According to r2SCAN meta-GGA, the H2O/2OH defect from one additional water molecule in reduced-density a-InGaZnO₄ (5.53 g/cm³) (charge 0, as two hydroxyls, with O bonded to Ga at 1.87 Å, Zn at 1.94 Å, and O bonded to Zn at 2.02 Å, Zn at 2.02 Å, In at 2.42 Å) (remark: a learned potential made the glass) has a highest harmonic wavenumber of the defect's atoms, with the host held of 3178 cm-1 and a mean Bader charge of that O of -1.30 e.